Simulation summary

When InSBr (R3m, no. 160) is calculated with HSE06+D3, the net magnetic moment μ is 0.0 μB/atom. We ran PBEsol on HfZn (Pm-3m, no. 221) and found that its net magnetic moment μ is 0.0 μB/atom.